First-principles data

* cubic MgHfNiZn (F-43m, No. 216): HSE06 hybrid DFT (remark: without LO-TO splitting) top optical phonon 278 cm-1
* monoclinic W$_{2}$AlGaS$_{8}$ (Cm, No. 8), under +2.25% shear between [010] and [100]: r2SCAN meta-GGA (remark: without LO-TO splitting) top optical phonon 459 cm-1
* rhombohedral Ti$_{3}$Mo$_{2}$Si$_{2}$C$_{7}$ (R3m, No. 160), ε$_{biax}$ = -0.75% in the (0001) plane: DFT (PBEsol) (remark: without LO-TO splitting) top optical phonon 800 cm-1
* rhombohedral Ta$_{2}$Co$_{3}$Cu (R-3m, No. 166): SevenNet-l3i5 (machine-learned potential) (remark: without LO-TO splitting) top optical phonon 351 cm-1
* rhombohedral NiPtF$_{6}$ (R-3, No. 148): SevenNet-l3i5 (machine-learned potential) (remark: without LO-TO splitting) top optical phonon 553 cm-1
* Co3Ni (Pm-3m), at 1.5 GPa: HISS (remark: without LO-TO splitting) top optical phonon 299 cm-1
* Be2Hg2Zn3Te7 (R3m): HSE06 hybrid DFT (remark: without LO-TO splitting) top optical phonon 478 cm-1
* chalcopyrite CdSnP$_{2}$, under +3% shear between [110] and [001]: HISS (remark: without LO-TO splitting) top optical phonon 370 cm-1
* trigonal HfZr$_{2}$S$_{2}$Se$_{4}$ (P3m1, No. 156), external pressure of 6 GPa: r²SCAN+D3(BJ) (remark: without LO-TO splitting) top optical phonon 346 cm-1
* cubic TiAl$_{3}$, uniaxial strain ε = +1% along [110]: DFT (PBEsol) (remark: without LO-TO splitting) top optical phonon 352 cm-1
* trigonal Be$_{4}$CdZn$_{3}$S$_{8}$ (P3m1, No. 156): DFT (PBEsol) (remark: without LO-TO splitting) top optical phonon 631 cm-1
* Sr2CaMoO6 (C2/m): HSE06 hybrid DFT (remark: without LO-TO splitting) top optical phonon 818 cm-1